Ba2SeTe (Pmmn), (010) surface, 6.8 Å film
functional: DFT-HSE06
theoretical VBM–CBM gap: 2.62 eV

Sc6RuCo (I4/mmm), neutral Co vacancy, 32-atom cell
functional: DFT-PBEsol
average outward breathing displacement of the defect's nearest neighbours: -0.006 Å
max. displacement of host atoms: 0.072 Å